DFT results

Crystal; Case; Method; Remark; log₁₀(r(oxidised Cu)/r(SiO₂)), T = 150 °C; log₁₀(r(oxidised Cu)/r(SiO₂)), T = 250 °C; log₁₀(r(oxidised Cu)/r(SiO₂)), T = 350 °C
Cu₂O(100) at a bridging OH coverage of 5.6 nm⁻² (a proxy for the native oxide on Cu) versus amorphous SiO₂ at a surface OH coverage of 4.1 nm⁻²; initial uptake of bis(tert-butylimido)bis(dimethylamido)molybdenum with no inhibitor, precursor partial pressure 10 Pa; transition-state theory on rev-vdW-DF2//r2SCAN+rVV10 (no better than guessing on published processes); "this method missed its lab check on sticking probabilities; first steps on ideal surfaces, not a film's selectivity; one patch of a glass that a learned potential made; the slab has a lower form; this approach missed its lab check on selectivity; uptake on SiO2 may be too high"; -2.8; -4.2; -5.1